[DFT (PBEsol)] tetragonal MgPd2Pt (space group P4/mmm, no. 123): DOS near EF (about ±0.2 eV) = 0.998 states/eV per atom, Fermi-surface average of vF = 3.729 10⁵ m/s, G_VRH = 60.53 GPa, VRH Young's modulus = 162.4 GPa, single-crystal elastic constant C11 = 216.7 GPa, single-crystal elastic constant C12 = 138.3 GPa
[DFT (r2SCAN)] orthorhombic CaIrPb2 (space group Cmcm, no. 63): DOS near EF (about ±0.2 eV) = 0.483 states/eV per atom
[MGGAC] cubic CuInRhZr (space group F-43m, no. 216): DOS near EF (about ±0.2 eV) = 0.710 states/eV per atom, Fermi-surface average of vF = 3.614 10⁵ m/s
[optB88-vdW] orthorhombic GaIr (space group Pnma, no. 62): DOS near EF (about ±0.2 eV) = 0.516 states/eV per atom
[DFT (LDA)] tetragonal In3Ti4V (space group I4/mmm, no. 139), under uniaxial strain of +2% in the [100] direction: DOS near EF (about ±0.2 eV) = 0.654 states/eV per atom
[DFT (r2SCAN)] rhombohedral Fe3MnSi4 (space group R3, no. 146), +1.6% biaxial strain parallel to (0001): DOS near EF (about ±0.2 eV) = 0.588 states/eV per atom, spin polarization ratio near the Fermi energy = -77.06 %, largest atomic spin magnetic moment = 1.965 μB
[AM05] rhombohedral AgInSc4Zn2 (space group R-3m, no. 166): DOS near EF (about ±0.2 eV) = 0.889 states/eV per atom
[DFT (PBEsol)] trigonal Au7Cu2 (space group P-31m, no. 162): DOS near EF (about ±0.2 eV) = 0.273 states/eV per atom
[DFT (LDA)] monoclinic F6HgTc (space group C2/m, no. 12) (remark: doubtful: the average over energy may be far from the value at the Fermi level itself, and can even change the other way): DOS near EF (about ±0.2 eV) = 1.513 states/eV per atom
[SCAN+rVV10] orthorhombic AgAlInSc (space group Pmmm, no. 47): DOS near EF (about ±0.2 eV) = 0.479 states/eV per atom, Fermi-surface average of vF = 6.671 10⁵ m/s
[AM05] C15 ScAl2 (space group Fd-3m), on the lattice of UAl2: DOS near EF (about ±0.2 eV) = 0.637 states/eV per atom
[v2-sregTM] Hf2VSe4Te2 (space group C2/m): DOS near EF (about ±0.2 eV) = 0.358 states/eV per atom, spin polarization ratio near the Fermi energy = 51.23 %, largest atomic spin magnetic moment = 1.508 μB